The (N$_\text{O}$–Ga$_\text{Al}$) defect complex in θ-alumina in C2/m (Cs-symmetric center with net charge -1 at a 4-coordinated oxygen position) was studied in r2SCAN meta-GGA, where its length of the defect's N-Ga bond equals 1.810 Å and its total spin magnetic moment equals 0 μB.